Calculations on a (1 0 0)-oriented cubic perovskite YRh3B surface with r2SCAN yield a γ_surf of 2.20 J/m^2.
With r2SCAN, we obtain for a (1 1 0)-oriented α-Y2TiO5 surface a γ_surf of 1.07 J/m^2.
With r2SCAN, we obtain for the (101) surface of W4CoB (I422) a γ_surf of 3.38 J/m^2.
Calculations on a (01-11)-oriented Nd2O2S surface (P-3m1) with r2SCAN yield a γ_surf of 0.75 J/m^2.
With r2SCAN+rVV10, we obtain for the (110) surface of ScRu2Sb (Fm-3m) a γ_surf of 2.13 J/m^2.
Calculations on a (1 0 3)-oriented YPd2Ge2 surface (I4/mmm) with r2SCAN yield a γ_surf of 1.04 J/m^2.
With r2SCAN, we obtain for a (01-18)-oriented LiNdTeS surface (R-3m) a γ_surf of 0.38 J/m^2.
With r2SCAN, we obtain for the (0001) surface of NiCu2ZnSb2 (R3m) (no spin) a γ_surf of 0.81 J/m^2.
Calculations on a (2 1 0)-oriented ScOs surface (Pm-3m) with r2SCAN yield a γ_surf of 2.27 J/m^2.
With r2SCAN, we obtain for a (1 1 1)-oriented L21 ScNi2Sn surface (treated as non-magnetic) a γ_surf of 1.60 J/m^2.
With r2SCAN, we obtain for a (3 3 1)-oriented fluorite CaF2 surface a γ_surf of 0.65 J/m^2. Experimentally, CaF2 (fluorite, Fm-3m) has a surface energy of 0.45 J/m² (controlled cleavage).
Calculations on the (10-14) surface of HfNbC2 (R-3m) with r2SCAN yield a γ_surf of 1.67 J/m^2.
Calculations on the (10-11) surface of HfTiIr2Sn2 (P-6) with r2SCAN yield a γ_surf of 1.53 J/m^2.
Calculations on a (1 1 1)-oriented Zr6AgAu surface (Pm-3) with r2SCAN yield a γ_surf of 1.79 J/m^2.
With r2SCAN, we obtain for a (1 0 0)-oriented L21 YAu2In surface a γ_surf of 1.21 J/m^2.
With r2SCAN, we obtain for a (1 1 1)-oriented ThRu2B2 surface (Fddd) a γ_surf of 1.93 J/m^2.
With r2SCAN, we obtain for the (001) surface of Ti2MoAl (I4/mmm) a γ_surf of 2.45 J/m^2.
With r2SCAN, we obtain for a (10-13)-oriented NiCuZn3Sb3 surface (P3m1) (treated as non-magnetic) (remark: perhaps lowered by a distortion) a γ_surf of 0.66 J/m^2.
Calculations on a (1 0 1)-oriented ThNiSi surface (I4_1md) (treated as non-magnetic) with r2SCAN yield a γ_surf of 1.75 J/m^2.
With r2SCAN, we obtain for a (1 1 1)-oriented CeRh3B surface (Pm-3m) a γ_surf of 1.90 J/m^2.
Calculations on a (0 1 0)-oriented Hf2Ti3Ni2Os3 surface (Immm) (treated as non-magnetic) with r2SCAN yield a γ_surf of 1.73 J/m^2.
Calculations on a (1 0 0)-oriented YNi2 surface (Fd-3m) (treated as non-magnetic) with r2SCAN yield a γ_surf of 1.49 J/m^2.
Calculations on a (1 1 1)-oriented full-Heusler Ru2MnSb surface with r2SCAN+rVV10 yield a γ_surf of 2.48 J/m^2.
With r2SCAN, we obtain for a (1 0 0)-oriented Y3Pb surface (Pm-3m) a γ_surf of 0.93 J/m^2.